HSE06+D3(BJ) predicts that a V<sub>H</sub><sup>0</sup> center in Li<sub>2</sub>HOCl (space group P4mm) (40-atom supercell, referenced to the pure elements) (remark: doubtful: it includes the strain energy of another functional's geometry) has an energy of formation of 2.90 eV.